DFT results

| Compound | Case | Method | Remark | Adsorption energy (negative if bound) [eV] |
|---|---|---|---|---|
| SiMe3(OMe) adsorbed on Si(100)-(2×1), with one Cl on each dimer atom | coverage 0.85 per nm², intact | HSE06-D3//r²SCAN+rVV10 | not checked against measurements | -0.40 |